DFT results

According to r²SCAN on HSE06 geometries, a complex of Mg substituting for Hf and Si substituting for Hf in ZrHfO4 [Pc, monoclinic] (polar orthorhombic phase, Hf and Zr in alternate (001) planes, charge -1, spin 1/2, about C1 symmetry, nucleus: Hf with 7 O at 2.04 to 2.20 Å, 2.04 Å from the atom with the most spin) (remark: this charge is never the stable one; the isotropic part lacks core polarization) has an isotropic ¹⁷⁷Hf hyperfine coupling a of -25.5 MHz and an axial ¹⁷⁷Hf hyperfine coupling b (A∥ = a + 2b) of 0.55 MHz.

At the DD-PBE0 on HSE06 geometries level, a complex of N substituting for O and Sn substituting for In in bixbyite In2O3 (charge +1, spin 1/2, on the In site with 6 O at a mean 2.18 Å, about C1 symmetry, nucleus: In with 5 O at 2.09 to 2.24 Å and 1 N at 2.51 Å, 2.51 Å from the atom with the most spin) (remark: the isotropic part lacks core polarization) shows an isotropic ¹¹⁵In hyperfine coupling a of -208 MHz and an axial ¹¹⁵In hyperfine coupling b (A∥ = a + 2b) of 12.8 MHz.